reaction AlCpI2* → AlCpI* + I* on Al-terminated Ni2Al3(10-11); harmonic transition-state theory on optB88-vdW//rev-vdW-DF2 (remark: the same calculation in rev-vdW-DF2 missed its lab check on barriers); log10 of the reverse rate constant in s⁻¹ at 300 °C, per site at unit coverages: 9.1; log₁₀ of the surface reaction probability per collision from the gas phase at 300 °C: 0.0
amorphous In-Zn oxide (In:Zn = 1:5), O atom (of a hydroxyl; neighbours Zn at 2.03 Å (which has 4 O), In at 2.24 Å (6 O), In at 2.26 Å (5 O); H at 1.011 Å; 1.01 Å from the defect) at interstitial H (charge +1; as a hydroxyl; nearest metals Zn at 2.3 Å, Zn at 2.4 Å, In at 2.5 Å, In at 2.7 Å and Zn at 2.9 Å); DFT-r2SCAN (remark: not checked against measurements; a learned potential made the glass; without the cell's charged background, about 0.2 eV higher per unit of positive charge; with the core hole its sign may differ); initial-state O 1s core-level binding energy shift relative to the O average in the defect-free film: 0.60 eV; initial-state chemical shift of the O 1s XPS binding energy from the same atom's defect-free value: 0.79 eV
hydroxylated hexagonal La2O3(0001), with 10.0 OH per nm², N atom (in C6H17N2OZr; bonded to 2 C and Zr; one of 2 alike) of the adsorbed product of the step O-Zr(NEtMe)3* + H2O → O-Zr(NEtMe)2(OH)* + HNEtMe (earlier: Zr(NEtMe)4 binds at O-H and loses NEtMe as HNEtMe), coverage 0.83 per nm²; HSE06 ΔSCF on r2SCAN+rVV10 geometries (remark: its lab check passed, but had no case like this; one of several forms of this termination; the surface is metastable, as it has a lower form; the product may have lower forms; a little less sure, as it converged slowly); N 1s core-level binding energy (CLBE, from the surface's pre-adsorption vacuum level, aligned to one measured peak): 401.14 eV
a-Si3N4 surface (4.3 NH2 nm⁻², 4.3 NH nm⁻²), band of the bend of NH bonded to two Si (mixed with the antisymmetric Si-N stretch of NH bonded to two Si; the higher in wavenumber of 2 such; one mode per cell) at the reacting site before the step N-H* + Hf(NMe2)4 → N-Hf(NMe2)3* + HNMe2, 1.2 nm² cell; rev-vdW-DF2 (remark: such values missed their lab check in r2SCAN+rVV10; one small patch, and a learned potential made the glass); harmonic frequency: 1089 cm⁻¹